Simulation summary

Formula & Theory & Distance to the nearest Ir atom at the step's foot [Å] & net Bader charge at the bottom of the step [e] & Magnitude of the Hirshfeld spin moment at the step's foot [Bohr magnetons] \\
\hline
single Rh atom adsorbed at an A-type, square-microfaceted step of Ir(111) & r2SCAN+rVV10 & 2.54 & 0.10 & 0.00 \\